{"formula": "clean w-ZnO(10-10)", "case": "etch step CH2F2(g) → CH2F (on 1 O and 1 Zn) + F (on 1 Zn), with the surface's Zn-O formed, and Zn-O parted (CH2F2 breaking its C-F bond), simulation cell of 1.34 nm²", "xc": "rev-vdW-DF2//r²SCAN+rVV10", "remark": "not checked against measurements", "energy change on adsorption of the intact reactant (negative if bound) [eV]": -0.52, "reaction energy from separated reactants to product [eV]": -1.38}
{"formula": "non-crystalline HfO2 bearing 6.7 surface OH groups per nm²", "case": "reaction O-H* + AlMe2Cl → O-AlMeCl* + CH4 (first ligand exchange), in-plane supercell area of 1.19 nm²", "xc": "HSE06-D3(BJ)//r²SCAN+rVV10", "remark": "not checked against measurements; includes a rearrangement of the surface; one patch of a glass that a learned potential made; other bonds change too", "energy change on reactant adsorption (adsorbed minus separated) [eV]": -2.20}
{"formula": "Br-terminated Si(111) (one Br per surface Si atom)", "case": "etch step (*Si)3SiBr + HF(g) → (*Si)2SiBrF + *SiH (HF breaking the Si-Si back bond), simulation cell of 1.15 nm²", "xc": "r²SCAN+rVV10", "remark": "not checked against measurements", "energy change on adsorption of the intact reactant (negative if bound) [eV]": -0.21, "ΔEr for the best of the sites examined (separated reactants to product) [eV]": 0.56}
{"formula": "clean GaAs (110)", "case": "reaction AsH3(g) → AsH2* + H* (dissociative adsorption; AsH2 goes to the Al atom and H to the As atom) at two bonded surface atoms (bare Al and bare As), A = 1.35 nm² per surface cell", "xc": "ωB97M-V//r²SCAN+rVV10", "remark": "not checked against measurements", "energy of adsorption before reaction, with negative values for bound states [eV]": -0.82, "reaction energy relative to the separated reactants [eV]": -0.34, "energy of reaction from isolated reactants to product, at the best site identified [eV]": -0.93}
{"formula": "α-cristobalite SiO2(101) surface with 4.9 single silanols/nm²", "case": "etch step (*O)HfF3 + H2O(g) → *OH + HfF3(OH)(g) (H2O breaking the last Hf-O back bond; once the site has reacted with 2 HF; Hf in place of the reacting Si atom; the site also has a dative bond to *OH), simulation cell of 1.63 nm²", "xc": "r²SCAN+rVV10", "remark": "not checked against measurements; the reference surface relaxed to a lower form", "energy change on adsorption of the intact reactant (negative if bound) [eV]": -0.93, "overall reaction energy (isolated reactants to isolated products) [eV]": 1.47, "net energy change from separated reactants to separated products at the best site located [eV]": 1.33}
{"formula": "N-adatom 2×2 surface of AlN(0001), covered with H", "case": "reaction CH3(g) + H* → CH4(g) (abstraction by a radical) at a surface N adatom, A = 1.00 nm² per surface cell", "xc": "RPBE//r²SCAN+rVV10", "remark": "not checked against measurements; an electron probably moves on adsorption; the surface has already gained unpaired spins", "energy of adsorption before reaction, with negative values for bound states [eV]": -0.22}
{"formula": "bare germanium (001) wafer surface, 2×1 reconstructed", "case": "reaction SnCl2(g) → SnCl2* (addition to dangling bonds; the Sn atom bridges the two sites) at neighbouring atoms of two dimers in one row (bare Ge and bare Ge), A = 2.56 nm² per surface cell", "xc": "r²SCAN+rVV10", "remark": "not checked against measurements; one of the step's bonds has already formed", "energy of adsorption before reaction, with negative values for bound states [eV]": -2.15}
{"formula": "amorphous HfF4", "case": "ligand transfer F* + HI → I* + HF, which hands I to a top Hf atom (originally bonded to 6 F), surface area of 1.39 nm² per cell", "xc": "r²SCAN+rVV10", "remark": "not checked against measurements; one site of one small amorphous model", "energy of adsorption before the reaction step (negative if bound) [eV]": -0.50, "overall reaction energy, separated reactants to separated products [eV]": 0.30, "ΔE from separated reactants to adsorbed products, prior to desorption [eV]": -0.22, "desorption energy (E_des) of the gas-phase product [eV]": 0.52}